Computed values

compound & space group & functional & v$_F$ (rms) [10⁵ m/s] & plasma frequency for light polarized along a [eV] & Drude plasma frequency for E ∥ b [eV] & plasma frequency along the c axis [eV] \\
\hline
HoCoGe & Pnma & DFT-r2SCAN & 1.82 & 1.74 & 2.53 & 2.01 \\